Simulation summary

1. AlB2-type CrB2: RPA@PBEsol (remark: doubtful: it includes the strain energy of another functional's geometry) ΔE_f -0.32 eV/atom; vs measured: formation enthalpy = -31 kcal/mol (C32, hexagonal)
2. InGa4PAs4 (space group #160): r2SCAN atomic volume 23.3 Å³ per atom
3. TeO2 (space group #43): r2SCAN (remark: doubtful: two programs disagree under PBEsol) lattice constant a 8.208 Å
4. SnGeSi (space group #44): PBEsol (remark: without LO-TO splitting) maximum zone-center phonon frequency (no LO-TO splitting) 416 cm-1
5. Bi2Sb4O8Te (space group #2): r2SCAN lowest ω_opt(Γ) (< 0 if imaginary) 35.79 cm-1
6. Ni6GaAs (space group P4/mmm): HSE06 N(E) within ~0.2 eV of E_F 0.417 states/eV per atom
7. HfReSe2Te2 (space group #187): LDA atomic volume 23.6 Å³ per atom
8. MgZn4SeTe4 (space group Imm2), +1.2% uniaxial strain along [001]: r2SCAN maximum distance from Zn to its first-shell neighbors 2.648 Å, mean lateral strain ε_lat -0.432 %